When Sc3Ge2 (space group P4/mbm) is calculated with r²SCAN, the volume is 20.0 A^3/atom.

When the YRu (110) surface (space group Pm-3m) is calculated with r²SCAN, the surface formation energy is 1.69 J m⁻².

We ran DD-RSH-CAM with spin-orbit coupling on Zn3SeS2 (space group P3m1) and found that its calculated band gap is 3.19 eV.

When Ga4Al2O9 (space group C2/m) is calculated with HSE06, the total magnetic moment per atom is 0.00 μB/atom.